{"formula": "AlCl3(ads) on Ru(0001)", "xc": "rev-vdW-DF2", "remark": "this method missed its lab check; some starts fell apart, so it may be short-lived", "ΔE_ads (negative for stable adsorption) [eV]": -2.33, "formation energy (reference species: Al(s), HCl(g), H2(g)) [eV]": -5.33}
{"formula": "thermal Rh ALD on Rh(111) with (ethylcyclopentadienyl)(1,5-cyclooctadiene)rhodium(I) as the precursor and H2 as the co-reactant", "case": "doses: 10 Pa for 2 s then 100 Pa for 10 s, with 5 s purges, cod: 1,5-cyclooctadiene", "xc": "a mean-field microkinetic model on rev-vdW-DF2 (worse than guessing on published processes)", "remark": "this model missed its lab check; the model has no sink for the precursor's carbon, so any that stays limits growth; self-limited growth, with solid C favoured", "net growth per cycle (GPC) of Rh at 300 °C [atoms/nm²]": 0.31}
{"formula": "gas-phase reaction InMe2(NHEt) → InMe2 + NHEt", "xc": "a collision-limit estimate on r2SCAN-D4//PBE0-D3(BJ)", "remark": "not checked against measurements", "log10 of the upper-bound first-order rate constant (s⁻¹) in the high-pressure limit at 200 °C": -10.1, "log10 of the upper-bound first-order rate constant (s⁻¹) in the high-pressure limit at 300 °C": -5.0, "log10 of the upper-bound first-order rate constant (s⁻¹) in the high-pressure limit at 400 °C": -1.4}
{"formula": "H adatom on Co/Si-terminated CoSi(100) at an initial Si adatom coverage of 12.8 nm⁻²", "case": "slab cell with a surface area of 1.17 nm²", "xc": "optB88-vdW//rev-vdW-DF2", "remark": "the same calculation in rev-vdW-DF2 missed its lab check on clean surfaces; the surface itself rearranges", "formation energy E_f with respect to gaseous H2 [eV]": -0.28, "ΔΔE_ads vs. clean surface (positive = weaker binding) [eV]": -0.09}
{"formula": "W cluster of 4 atoms on the hydroxylated α-Al2O3(0001) surface, with 15.3 bridging OH per nm²", "case": "no chemical reaction with the support", "xc": "rev-vdW-DF2", "remark": "the same calculation in r2SCAN+rVV10 missed its lab check; may include a change of the surface itself; rests on an intact structure that is metastable against reacting with the surface; the flat form isn't level", "energy of the heaped or upright form less the flat-lying form [eV]": -0.59}
{"formula": "clean Cu(111) surface", "case": "reaction Hf(NMe2)4 → C8H23HfN4* + H* (by C-H scission; Hf(NMe2)4 = tetrakis(dimethylamido)hafnium) at a full inhibitor layer of thiophene (bound by thiophene → C4H3S* + ½ H2; 4.7 per nm²), less one molecule per cell,, in-plane cell area 1.48 nm²", "xc": "r2SCAN+rVV10", "remark": "not checked against measurements", "transition-state level, with the zero of energy at the separated reactants [eV]": 0.38, "barrier height measured from the adsorbed state [eV]": 1.24}
{"formula": "Zr(NMe2)4 adsorbed on hydroxylated anatase TiO2(001), with 4.7 terminal OH per nm²", "case": "coverage 0.78 per nm², reacted: ZrC8H26N4 (with H2 from the surface, on O)", "xc": "ωB97M-V//r2SCAN+rVV10", "remark": "not checked against measurements; the real surface's reconstruction is left out; other products may be lower", "adsorption energy of the reacted state relative to the gas-phase molecule (negative if exothermic) [eV]": -3.89}
{"formula": "NiCp adsorbed on Ni(111)", "xc": "rev-vdW-DF2", "adsorbate net charge from Bader charge analysis [e]": 0.16, "work function change upon adsorption at one adsorbate per 0.85 nm² [eV]": -0.77, "largest harmonic frequency of the adsorbed species [cm^-1]": 3158}
{"formula": "Y-substituted polar orthorhombic HfO2 with Y on 12.5% of cation sites and 3.12% of the O sites vacant to compensate it", "case": "at zero stress, single quasirandom Hf28Y4O62 supercell without domain walls, tensor axes: 1 long axis, 3 along P (P = 0 in fluorite)", "xc": "HSE06", "remark": "not checked against measurements", "piezoelectric modulus e33 [C/m2]": -0.58, "piezoelectric modulus e31 [C/m2]": -0.45, "piezoelectric modulus e32 [C/m2]": -0.96, "piezoelectric modulus e15 [C/m2]": 0.11, "piezoelectric modulus e24 [C/m2]": 0.58}
{"formula": "one Ga atom on a free-standing 1H-MoS2 monolayer with a top-bottom S vacancy pair at the closest possible separation", "case": "TS for passing through the sheet", "xc": "r2SCAN+rVV10", "out-of-plane distance from the centre plane of the sheet [angstrom]": 1.12, "Bader charge of Ga [e]": 0.16, "local magnetic moment on the Ga atom from Hirshfeld partitioning [μB]": 0.01, "net spin magnetization [μB]": 1, "nearest-neighbour Ga–Mo distance [angstrom]": 2.43, "deformation energy of the sheet [eV]": 4.31}
{"formula": "TiSi2", "sg": "Fddd, #70", "case": "slip by 1/2[1-10] on the (001) plane, slip between adjacent atomic layers 2.13 Å apart, cell setting with b < a < c", "xc": "RPBE on r2SCAN geometries", "remark": "not checked against measurements", "unstable stacking fault energy γ_usf with relaxation only normal to the slip plane [mJ/m²]": 1313}
{"formula": "isolated system of one neutral beryllium atom and one neutral yttrium atom", "case": "lowest-lying state found, measured from the free-atom dissociation limit", "xc": "scalar-relativistic r2SCAN", "remark": "not checked against measurements", "V(r = 0.35 Å) [eV]": 979.0, "V(r = 0.4 Å) [eV]": 700.6, "V(r = 0.45 Å) [eV]": 510.5, "V(r = 0.5 Å) [eV]": 379.9, "V(r = 0.6 Å) [eV]": 224.1, "V(r = 0.7 Å) [eV]": 141.4}